compound, case, theory, mean length of the O-Ru bonds to the surface [Å], mean Bader charge of a molecule's largest adsorbed fragment [e], change in the cell's dipole moment from the uninhibited surface (positive if its positive end points outward) [e Å]
clean Ru(0001), "inhibitor layer of ethanol (bound by EtOH → C2H5O* + ½ H2), 1.57 nm² slab cell, inhibitor loading 0.6 molecules/nm²", r2SCAN+rVV10, 2.13, -0.49, 0.41